{"formula": "hexagonal titanium niobium tungsten nitride (TiNbWN3)", "sg": "#174", "case": "neutral tungsten antisite on the titanium site, 36-atom cell", "xc": "HSE06 hybrid DFT", "density of states within about 0.4 eV of the Fermi level [states/eV per atom]": 0.096}
{"formula": "hexagonal KICl2 (potassium dichloroiodate)", "sg": "#194", "case": "barium at the potassium position, 1 in 8", "xc": "PET-OMAD-S (machine-learned potential)", "substitution energy [eV]": -2.29}
{"formula": "tetragonal intermetallic Fe4Pt5", "sg": "#139", "xc": "MACE-MPA-0 (machine-learned potential)", "shear modulus (Hill average) [GPa]": 89.02, "Young's modulus (Hill average) [GPa]": 233.8, "elastic constant C11 [GPa]": 334.1, "elastic constant C12 [GPa]": 117.9, "elastic constant C13 [GPa]": 171.6, "elastic constant C33 [GPa]": 286.7}
{"formula": "ZrPd7As2", "sg": "I4/mmm", "case": "(100) surface, 6.1 Å film", "xc": "r2SCAN meta-GGA", "calculated band gap [eV]": 0.00}
{"formula": "tetragonal intermetallic Nb14VPt", "sg": "#123", "xc": "r2SCAN meta-GGA", "density of states within about 0.4 eV of the Fermi level [states/eV per atom]": 1.050}
{"formula": "tetragonal barium copper oxide (Ba2CuO4)", "sg": "#139", "case": "(001) facet, 19.1 Å film", "xc": "mBEEF", "calculated band gap [eV]": 0.00}
{"formula": "Ag2Cu3F8", "sg": "C2/m", "case": "(110) surface, 5.1 Å film", "xc": "HSE06 hybrid DFT", "largest spin moment on one atom [μB]": 0.824}
{"formula": "monoclinic Pb5Sn3SeTe7", "sg": "#8", "case": "neutral tin vacancy (site 1 of 3), 48-atom cell, from the pure elements", "xc": "HSE06 hybrid DFT", "remark": "doubtful: it includes the strain energy of another functional's geometry", "defect formation energy [eV]": 1.26}
{"formula": "orthorhombic lutetium ruthenium germanide (Lu3Ru2Ge3)", "sg": "#63", "case": "(110) facet, 7.8 Å film", "xc": "r²SCAN+SOC", "work function [eV]": 3.61}
{"formula": "CaPtIn5", "sg": "P4/mmm", "case": "Ag substituting for In (11-fold site), 1 in 20", "xc": "HSE06 hybrid DFT", "substitution energy [eV]": 0.24}
{"formula": "Ta3S2", "sg": "I4/mmm", "case": "neutral O interstitial, 25-atom cell", "xc": "HSE06+D3(BJ)", "density of states within about 0.4 eV of the Fermi level [states/eV per atom]": 0.435}
{"formula": "tetragonal cesium rubidium osmium oxide (CsRb2OsO4)", "sg": "#119", "case": "ruthenium at the osmium position, 1 in 4", "xc": "r2SCAN meta-GGA", "lattice constant a [Å]": 6.610, "lattice constant c [Å]": 7.756, "mean distance from the doped site to its 4 nearest neighbours [Å]": 1.880, "change in volume per atom [%]": 0.181}
{"formula": "monoclinic manganese gold oxide (MnAuO3)", "sg": "#11", "case": "(100) facet, 8.9 Å film", "xc": "LDA+U", "remark": "not the ground state", "largest spin moment on one atom [μB]": 4.210}
{"formula": "orthorhombic magnesium vanadium oxide (MgVO3)", "sg": "#63", "case": "arsenic at the vanadium position, 1 in 6", "xc": "HSEsol", "remark": "doubtful", "calculated widest gap near the Fermi level [eV]": 1.766}
{"formula": "TiS2I2", "case": "sheet", "xc": "HISS", "electron affinity [eV]": 4.58}
{"formula": "Hf2Zr3C2N3", "sg": "I4/mmm", "case": "(110) surface, 9.2 Å film", "xc": "r2SCAN meta-GGA", "mean distance to the nearest neighbour [Å]": 2.206, "distance between the film's outermost nuclei [Å]": 6.998, "shortest distance between two atoms [Å]": 2.099}